a mean-field microkinetic model on optB88-vdW//rev-vdW-DF2 (worse than guessing on published processes) run on thermal ALD of Cu on Cu(111) from Cu(hfac)(vtms), then O3, then H2, doses: 10 Pa for 2 s then 100 Pa for 10 s then 100 Pa for 10 s, with 5 s purges, hfac: hexafluoroacetylacetonate, vtms: vinyltrimethylsilane, SiC5H12 (remark: this model missed its lab check; a ligand's loss in the gas isn't simulated, so a lack of growth or a window may be false; the model has no sink for the precursor's carbon, so any that stays limits growth; saturation is unsure, as dense layers rebuild the surface; self-limited growth, with solid Cu2O favoured) finished: net growth per cycle (GPC) of Cu at 200 °C = 0.63 atoms/nm²